DFT-r2SCAN predicts that Mn₃Fe₃As₂P (space group P-62m) has a magnetic moment of 1.56 μB per atom.

DFT-PBEsol gives Mo₂BC (space group Cmcm) a magnetic moment of 0.00 μB per atom.